DFT results

formula & symmetry & theory & remark & hole eff. mass (directional harmonic avg.) [m_e] \\
\hline
Rb2AuH5 & I4mm & r²SCAN & doubtful & 2.499 \\
ScVO4 & P2/c & LDA & doubtful & 1.370 \\
MgCd4Se2Te3 & R3m & AM05 & - & 0.215 \\
Cs2AlF5 & P4/mmm & mTASK & - & 5.359 \\
ThSeF2 & Pmmn & LDA & - & 0.486 \\
RaTe3 & P-421m & WC & doubtful & 0.558 \\
ZnSnF6 & P312 & HSE06 & doubtful & 2.630 \\
Cd2Be2S3Se & Pmm2 & r²SCAN & doubtful & 0.472 \\